Calculated properties

Task: estimate the DFT-r2SCAN result for SrV₃NSe₄ (P2/m, monoclinic) (remark: the magnetic order is undecided).
Answer: maximum local magnetic moment 1.80 μ_B, μ_0M 0.12 T, absolute spin polarisation at the Fermi level 71 % and ferromagnetic stabilization energy relative to the lowest competing magnetic order -11 meV per magnetic atom

Task: estimate the r2SCAN+rVV10 result for La₃MoAs₅ (P6₃/m, hexagonal) (remark: the magnetic order is undecided).
Answer: net spin moment 0.19 μB per atom

Task: estimate the DFT-r2SCAN result for a Sn₂Ge(312) slab (C2/m, monoclinic).
Answer: surface energy 0.87 J/m^2

Q: What does DFT-r2SCAN give for Be2GeON2 (P-4m2)?
A: The formation energy is -1.46 eV atom⁻¹.

Task: estimate the r2SCAN+rVV10 result for InBi (Pnma).
Answer: mass per unit volume 8.42 g/cm3, atomization energy per atom 2.59 eV atom⁻¹ and density of states at the Fermi energy 0.114 per eV per atom

Q: What does DFT-r2SCAN give for Be3P2 (P-421m)?
A: The formation energy is -0.33 eV atom⁻¹.

Q: What does DFT-r2SCAN give for CsCrN₂ (Fd3̄m, cubic)?
A: The maximum local magnetic moment is 0.99 μ_B, the μ_0M is 0.17 T, the absolute spin polarisation at the Fermi level is 81 % and the ferromagnetic stabilization energy relative to the lowest competing magnetic order is 33 meV per magnetic atom.

Task: estimate the DFT-HSE06 result for Ba(VO)₂F₈·H₂O (Fdd2, orthorhombic).
Answer: theoretical band gap 4.56 eV

Task: estimate the DFT-r2SCAN result for Ru₂Cu₃ (I4/mmm, tetragonal).
Answer: mass per unit volume 10.46 g/cm3, energy relative to competing phases 140 meV/atom, atomization energy per atom 4.71 eV atom⁻¹ and density of states at the Fermi energy 0.76 per eV per atom

Q: What does r2SCAN+rVV10 give for InSb (Pmma, orthorhombic)?
A: The net spin moment is 0.00 μB per atom.

Task: estimate the the learned potential PET-MAD, at its own relaxed structure and not DFT's result for Ta₄Sn (R3̄m, rhombohedral).
Answer: volume V after geometry optimisation with a machine-learned force field 18.57 Å³ per atom, formation energy ΔE_f with structures relaxed and evaluated by a machine-learned interatomic potential 0.013 eV atom⁻¹ and machine-learned force field energy above the hull of competing phases at MLFF-optimised geometries 82 meV/atom

Q: What does DFT-HSE06 give for CdAlSiAs3 (C2221)?
A: The average volume per atom is 23.6 Å³ per atom.